r2SCAN+D3(BJ) run on monoclinic La4S2TeSeH4 [C2/m] (remark: doubtful: it includes the strain energy of another functional's geometry) finished: mixing energy relative to La2SSeH2 and La2STeH2 in the P-3m1 structure = 11.36 meV atom⁻¹